Computed values

r2SCAN gives MgFe2As2 (space group No. 51) a net magnetic moment μ of 0.0 μ_B/atom. HSE06 gives Sr2ZnWO6 (space group No. 12) a formation energy per atom of -2.5 eV atom⁻¹. r2SCAN+U predicts that Li3Co2GaO6 (space group No. 164) has a bulk modulus of 156 GPa. r2SCAN+U predicts that MgFeO2 (space group No. 15) has a mean atomic volume of 10 Å3/atom. Measurements on UO2(O2)·4H2O (C2/c) find a density of 3.64 g/cm³ (studtite, calculated from X-ray cell). r2SCAN+rVV10 predicts that UO2(O2)·4H2O (space group No. 15) has a crystal density of 3.90 g cm⁻³, a decomposition energy ΔE_d (compound minus competing phases) of 18 meV atom⁻¹ and a cohesive energy of the solid of 4.30 eV atom⁻¹. r2SCAN gives ThScSi (space group No. 129) a crystal density of 7.04 g cm⁻³, a decomposition energy ΔE_d (compound minus competing phases) of 32 meV atom⁻¹, a cohesive energy of the solid of 5.51 eV atom⁻¹ and a density of states at the Fermi level of 0.95 per eV per atom. an optimally tuned hybrid (PBE-based, with a spin-orbit correction) gives TlPaF6 (space group No. 148) a calculated lowest direct band gap minus fundamental band gap from the optimally tuned hybrid of 0.06 eV. G0W0 from r2SCAN, before the exciton gives Rb2CaH4 (space group I4/mmm) a one-shot GW bandgap before subtracting the exciton binding energy of 6.15 eV. HSE06 gives BiGaO3 (space group No. 161) a net magnetic moment μ of 0.0 μ_B/atom. r2SCAN+U predicts that Ba2La2NiTe2O12 (space group No. 148) has a net magnetic moment μ of 0.0 μ_B/atom. r2SCAN gives NbGaAl6 (space group P4/mmm) a mean atomic volume of 16 Å3/atom. r2SCAN gives Sc3NiAlSi4 (space group Cmmm) a net magnetic moment μ of 0.0 μ_B/atom. r2SCAN+rVV10 gives CaBe2Sb2 (space group No. 164) a formation energy per atom of -0.4 eV atom⁻¹. r2SCAN+rVV10 gives Au2PbP2 (space group No. 63) a crystal density of 10.57 g cm⁻³, a decomposition energy ΔE_d (compound minus competing phases) of -39 meV atom⁻¹, a cohesive energy of the solid of 3.72 eV atom⁻¹ and a density of states at the Fermi level of 0.34 per eV per atom. r2SCAN linear response, mean field gives RbFeF4 (space group No. 123) a mean-field Néel temperature T_N from linear-response theory of 538 K. PBE predicts that Zr2TiAl4Si3 (space group No. 65) has a net magnetic moment μ of 0.0 μ_B/atom.